{"compound": "3R-AgScO₂", "system": "conduction electrons", "method": "HSE06 + spin-orbit coupling", "Seebeck coefficient (1e+18 cm⁻³ doping, 900 K) [μV K⁻¹]": -621, "Seebeck coefficient (1e+19 cm⁻³ doping, 900 K) [μV K⁻¹]": -423, "Seebeck coefficient (1e+20 cm⁻³ doping, 900 K) [μV K⁻¹]": -236, "Seebeck coefficient (1e+21 cm⁻³ doping, 900 K) [μV K⁻¹]": -122}